Simulation summary

Compound & Case & Functional & Remark & Infrared intensity (per cell, field normal to the surface) [km/mol] \\
\hline
a-SiO$_2$ surface at a coverage of 4.1 OH/nm² & band of the C-C stretch of CH2 bonded to C and Si (mixed with the C-C stretch of CH3 bonded to C; one mode per cell) at the reacting site after the step O-H* + Si(nPr)Cl3 → O-Si(nPr)Cl2* + HCl, 1.5 nm² cell & rev-vdW-DF2 & not checked against measurements; one small patch, and a learned potential made the glass; the product may have lower forms & 10 \\